Computed values

Q: What does PBEsol on HSE06 geometries give for N-site Ge (Ge_{N}) in aluminum nitride (charge +1, spin 1, about Cs symmetry, nucleus: Al with 4 N at 1.86 to 1.93 Å, 4.71 Å from the atom with the most spin, mean of 2 alike) (remark: the isotropic part lacks core polarization)?
A: The ²⁷Al isotropic hyperfine coupling constant is 6.89 MHz and the ²⁷Al dipolar hyperfine coupling b (A_∥ = a_iso + 2b) is 1.07 MHz.

Task: estimate the DD-PBE0 on HSE06 geometries result for Al-site Sb (Sb_{Al}) in corundum (aluminum oxide) (charge -1, spin 1/2, about C3 symmetry, nucleus: Al with 6 O at 1.80 to 1.99 Å, 3.94 Å from the atom with the most spin, mean of 3 alike) (remark: the isotropic part lacks core polarization).
Answer: ²⁷Al isotropic hyperfine coupling constant 3.25 MHz and ²⁷Al dipolar hyperfine coupling b (A_∥ = a_iso + 2b) 0.47 MHz